| formula | space group | case | functional | result |
|---|---|---|---|---|
| SrCu₃ | R3̄m | - | mBEEF | formation energy -0.11 eV per atom |
| NiAs-type ScTe | P63/mmc | W substituting for Sc, 1 in 24 | DFT-r2SCAN | substitution energy 5.04 eV |